HgS (P3m1) was studied in HSE, where its electron effective mass equals 0.04 m_0. As measured, HgS (sphalerite, F-43m) has an electron mass of 0.045 m_e.